Calculated properties

crystal, symmetry, method, highest polar LO phonon frequency [cm^-1]
Eu2FeH6, Fm-3m, r2SCAN+U and HSE06, 1517
Pr2O2Te, I4/mmm, r²SCAN, 532